* hexagonal ordered V2Ge0.5Si0.5N (space group P-6m2): r²SCAN unit-cell parameter a 2.952 Å, c-axis lattice parameter 11.98 Å
* hexagonal strontium palladium telluride (SrPdTe) (space group P-6m2), (11-20) surface plane, t_film = 9.2 Å: MVS ionization energy 3.82 eV
* FeIrGa (space group P-62m): r2SCAN+rVV10 N(E) within ~0.4 eV of EF 0.431 states/eV per atom, electron spin polarization in an energy window around EF -25.59 %, maximum local spin moment 3.233 μB
* orthorhombic ordered CoNiGe0.5Si1.5 (space group Fmm2), (110) surface plane, t_film = 8.8 Å: HSE06 (remark: doubtful) workfunction 4.71 eV
* Ba2Sr2Ca3 (space group R-3m), neutral Ca-on-Ba antisite, 28-atom cell: r²SCAN (remark: doubtful: the result may have an error that comes from the set-up or the analysis) avg. 1NN radial relaxation around the defect (+ outward, − inward) -0.049 Å
* chalcopyrite ZnSnP2 (space group I-42d), Mo substituting for Sn, substitution level 1/10: HSE06 calculated largest eigenvalue gap in the neighborhood of the Fermi level 1.401 eV, calculated HOMO-LUMO gap 1.401 eV, total magnetic moment per cell 2 μB, maximum local spin moment 1.360 μB [measured: undoped ZnSnP2 (I-42d): band gap = 1.66 eV]
* tetragonal Ti-Ni-Zn-Al compound TiNi2ZnAl4 (space group I4/mmm), Ta substituting for Ti, substitution level 1/4: HSE06 N(E) within ~0.4 eV of EF 0.279 states/eV per atom
* RhTaO4 (space group P2/c), (001) surface, 10.2 Å film: HSE12s E_vac − E_CBM 4.96 eV